Calculated properties

compound; space group; case; functional; theoretical band gap [eV]
AlNa3F6; Fm-3m; -; HSEsol; 8.30
GaCuBr4; C2/m; +1% strain applied along the [010] axis; HSE06; 1.62
In2B5P2Sb5; Cm; -; GGA-PBEsol; 0.00
ordered PtTe0.5Se1.5; P2/m; -; LDA; 0.00